compound; symmetry; case; functional; remark; result
amorphous InGaZnO₄ (a-InGaZnO₄); -; "Zn atom (neighbours O at 1.94, 1.98 and 2.08 Å; nearest metal In at 2.83 Å; 5.28 Å from the defect) with the most spin in its sphere at an O vacancy holding one H (charge 0; as H on metal; the missing O was bonded to 1 In and 3 Zn; nearest metals Zn at 1.7 Å, Zn at 1.9 Å, Zn at 2.6 Å, In at 2.7 Å and Ga at 3.2 Å)"; DFT (r2SCAN); "a learned potential made the glass; this form is never the stable one in HSE06"; "s-like net spin within the atom's PAW radius 0.085 electrons; atomic p spin population (PAW sphere) 0.065 electrons; n_d↑ − n_d↓ in the atom's PAW sphere 0.003 electrons"
Mg-Zr co-doped wurtzite AlN with 16.7% Mg and 16.7% Zr on the cation sites; -; (0001) thin film under -3% biaxial strain, one quasirandom Al₃₂Mg₈Zr₈N₄₈ supercell; DFT (LDA); not checked against measurements; "lattice parameter a 3.129 Å; c-axis lattice constant 5.141 Å"
GaN (gallium mononitride); -; phosphorus–hydrogen defect pair (P_{N}–Hᵢ), most stable configuration of each charge state; DD-r²SCAN; not checked against measurements; "lowest principal value of the force dipole tensor at defect charge q = -1, Fermi level at the top of the valence band (positive when it dilates the crystal) 21.2 eV; elastic dipole P_mid (intermediate eigenvalue, positive for outward expansion of the crystal), charge -1, E_F = VBM 21.5 eV; highest principal component of the elastic dipole tensor, P_max (charge state -1, Fermi level at the valence band maximum, positive for expansion of the host) 28.3 eV"
isolated Co⁰–Re⁰ atom pair; -; CM-frame energies, classical scattering off the repulsive wall of the lowest electronic state found; scalar-relativistic ωB97M-V; not checked against measurements; "transport cross section at 100 eV 3.94 Å²; transport cross section at 300 eV 2.63 Å²; transport cross section at 1000 eV 1.55 Å²; transport cross section at 3000 eV 0.874 Å²"
Ru (elemental ruthenium); P6₃/mmc; W substituting for Ru at the unstable stacking fault for 1/3[1-100] slip on (0001); DFT (r2SCAN); -; "Bader charge of W at the site nearest the fault plane 0.86 e; nearest-neighbour distance of W at the site closest to the fault plane 2.651 Å; Bader charge of W far from the fault 0.91 e; d_NN(W) far from the fault 2.649 Å; defect relaxation volume away from the fault, in the bulk-like region 2.3 Å³"
m-ZrO₂ (-101) slab in vacuum (P21/c, 6 cation layers); -; pristine surface; HSE06 on r²SCAN+rVV10 geometries; not checked against measurements; "surface energy (mean of both faces) 1.3 J m-2; energy with respect to the bulk monoclinic (P21/c) phase 482.7 meV per cation; abs(E_vac(top face) − E_vac(bottom face)) 0.00 eV"
anatase titanium(IV) oxide; I4₁/amd; substitutional copper impurity at the titanium site (Cu_{Ti}), charge 0, spin 3/2, about C2v symmetry, nucleus: O with 2 Ti at 1.88 to 1.96 Å and 1 Cu at 1.96 Å, 1.96 Å from the atom with the most spin, mean of 2 alike; hybrid DFT (HSE06); a lower, rearranged state exists; PAW-sphere p spin population of the atom 0.114 electrons
the aqueous conversion of [MoO2(C4H4O6)(OH)(H2O)]⁻ (distorted octahedral, singlet, ligand bound by 1 alcohol O and 1 carboxyl O, protonated at alcohol O and carboxyl O) to [MoO2(C4H4O6)(OH)]⁻ (square pyramidal, singlet, ligand bound by 1 alcohol O and 1 carboxyl O, protonated at alcohol O and carboxyl O); -; "balanced by liquid water; ligand, in any protonation state: L-tartrate"; LC-ωPBE-D3(BJ)/SMD//B3LYP-D4 with no outer waters; not checked against measurements; standard ΔG at 25 °C -12.2 kJ/mol
amorphous SiO₂ with 4.1×10¹⁴ OH/cm²; -; "tetrakis(dimethylamido)hafnium adsorbed on a full inhibitor layer of bis(dimethylamino)dimethylsilane (bound by SiMe2(NMe2)2 + H* → SiC4H12N* + C2H7N; 2.1 per nm²), less one molecule per cell,, cell footprint 1.45 nm², gas pressure set to 10 Pa"; transition-state theory on rev-vdW-DF2//r²SCAN+rVV10; "not checked against measurements; one patch of a glass that a learned potential made; the reference layer relaxed to a lower form; the slab has a lower form; with estimated vibrations"; log10 of the fractional coverage of physisorbed or chemisorbed intact molecules in equilibrium with the gas at 250 °C, not counting reactions -9.6
a-Si₃N₄ surface bearing 4.3 NH₂ groups and 4.3 NH groups per nm²; -; "bis(2,4-dimethylpentadienyl)ruthenium adsorbed on a full inhibitor layer of acetic acid (bound by AcOH + NH2* → C2H3O2* + NH3; 4.3 per nm²), less one molecule per cell,, cell footprint 1.16 nm², gas pressure set to 10 Pa"; transition-state theory on HSE06-D3(BJ)//r²SCAN+rVV10; "not checked against measurements; one patch of a glass that a learned potential made; the slab has a lower form; with estimated vibrations"; log10 of the fractional coverage of physisorbed or chemisorbed intact molecules in equilibrium with the gas at 250 °C, not counting reactions -7.5
the gas-phase dissociation La(NH2) → La + NH2; -; -; r²SCAN-D4//ωB97X-D3(BJ); "not checked against measurements; an atom's spin-orbit lowering may be too small"; bond dissociation energy (BDE) at 0 K 3.83 eV
CH3CCH adsorbed on Al/Ni-terminated NiAl(110); -; -; optB88-vdW//rev-vdW-DF2; the same calculation in rev-vdW-DF2 missed its lab check; "adsorption energy E_ads (negative = bound) -1.94 eV; formation energy with CH₄(g) and H₂(g) as reference states 2.83 eV"
CO₂ adsorbed on the (010) surface of NiSi with mixed Ni/Si termination (lattice parameters b < a < c); -; -; RPBE//rev-vdW-DF2; the same calculation in rev-vdW-DF2 missed its lab check on binding energies; "adsorption Gibbs free energy ΔG_ads(T, p) at T = 200 °C and p = 10 Pa, harmonic approximation 0.76 eV; adsorption Gibbs free energy ΔG_ads(T, p) at T = 300 °C and p = 10 Pa, harmonic approximation 1.00 eV; adsorption Gibbs free energy ΔG_ads(T, p) at T = 400 °C and p = 10 Pa, harmonic approximation 1.24 eV"
2×1-reconstructed (100) face of silicon with each row consisting of identically oriented NH₂–Si–Si–H dimers; -; band of the antisymmetric N-H stretch of weakly hydrogen-bonded NH2 bonded to Si (one mode per cell) at the reacting site after the step N-H* + SiMe3(NMe2) → N-SiMe3* + HNMe2, simulation cell of 1.2 nm²; r²SCAN+rVV10; "the product may have lower forms; rough for a hydrogen-bonded group"; anharmonic frequency (Morse estimate) 3418 1/cm
interstitial O in amorphous In-Ga-Zn-O with an In:Ga:Zn atomic ratio of 5:1:3; -; charge 0, as a peroxide ion, with O bonded to Zn at 2.02 Å, Zn at 2.10 Å, In at 2.23 Å, and O bonded to Zn at 2.00 Å, In at 2.31 Å; DFT (r2SCAN); a learned potential made the glass; "O–O bond length 1.479 Å; wavenumber of the highest harmonic normal mode of the defect in a frozen host 864 1/cm; mean Bader charge on those oxygen atoms -0.71 e"
ZnO (zinc monoxide); -; silicon–vacancy defect pair (Si_{Zn}–V_{Zn}), charge 0, atom: O with 3 Zn at 1.88 to 1.89 Å, 2.1 Å from the defect; r²SCAN ΔSCF; such values missed their lab check; "binding-energy shift of the O 1s photoemission peak from its position in the defect-free material -1.25 eV; initial-state O 1s binding-energy shift with respect to the pristine crystal -1.29 eV; final-state contribution to the O 1s core-level shift relative to the perfect crystal 0.04 eV"
O–P bond cleavage in adsorbed PO, leaving O* and P*, on CoSi(100) with mixed Co/Si termination; -; -; r²SCAN+rVV10//rev-vdW-DF2; "not checked against measurements; the energy of spin polarization is rev-vdW-DF2's; the slab's lower magnetic state isn't used"; ΔE_r (each adsorbed species calculated separately) -0.23 eV
RuSi; Pm-3m; S migration by the interstitial mechanism, under 1 bar each of H2S and H2, as if the solution stayed dilute and no compound formed; r²SCAN + harmonic transition-state theory; "not checked against measurements; the small cell strains the interstitial, raising its energy; the small cell strains the saddle, raising its energy"; "log10 permeability in atoms/(m·s) at 100 °C -88.0; log10 permeability in atoms/(m·s) at 400 °C -40.0; log10 permeability in atoms/(m·s) at 800 °C -17.6"
Ir(acac)(CO) adsorbed on Al/Ir-terminated IrAl(110); -; acac: acetylacetonate; rev-vdW-DF2; this method missed its lab check; formation energy relative to Ir(s), CH₄(g), H₂O(g) and H₂(g) 5.92 eV
gaseous GeH; -; name: germylidyne radical; binary-encounter-Bethe (BEB) theory on Hartree-Fock orbitals with an ωB97M-V threshold; not checked against measurements; "total ionization cross section at an incident electron energy of 50 eV 5.05 Å²; total ionization cross section at an incident electron energy of 70 eV 4.77 Å²; total ionization cross section at an incident electron energy of 100 eV 4.22 Å²; total ionization cross section at an incident electron energy of 200 eV 2.94 Å²; total ionization cross section at an incident electron energy of 500 eV 1.56 Å²; total ionization cross section at an incident electron energy of 1000 eV 0.907 Å²"
gas-phase reaction PH2(vinyl) → PH2 + vinyl; -; -; ωB97M-V//PBE0-D3(BJ); not checked against measurements; "bond dissociation enthalpy at 298 K 343.0 kJ/mol; Gibbs free energy of reaction at 298 K and 1 bar 294 kJ/mol; Gibbs free energy of reaction at 500 K and 1 bar 260 kJ/mol; Gibbs free energy of reaction at 700 K and 1 bar 226 kJ/mol"
gas-phase dissociative ionization e⁻ + SiH2MeCl → SiHMeCl⁺ + H + 2 e⁻; -; -; ωB97M-V//ωB97X-D3(BJ); not checked against measurements; thermochemical reaction threshold ΔE(0 K) 11.06 eV
amorphous 1:1:4 indium-gallium-zinc oxide; -; 12 In atoms, quenched structure 2, no defects; HSE06 on r²SCAN geometries; "such values missed their lab check, which had only other elements; a learned potential made the glass"; "mean absolute ¹¹⁵In NQCC (C_Q) over all In nuclei 199 MHz; magnitude of the ¹¹⁵In quadrupole coupling constant C_Q averaged over the 5 atoms with 5 O nearest neighbors 223 MHz; magnitude of the ¹¹⁵In quadrupole coupling constant C_Q averaged over the 7 atoms with 6 O nearest neighbors 182 MHz"
free film of polar orthorhombic (Pmn21) HfO2; -; with water at a chemical potential of -1.5 eV from a free molecule's energy at 0 K, from bulk and surface energies alone; r²SCAN on r²SCAN+rVV10 geometries; "the same calculation in r2SCAN+rVV10 missed its lab check; rough under about 2 nm"; thickness below which it is more stable than the monoclinic (P21/c) phase (at that phase's density) 0.90 nm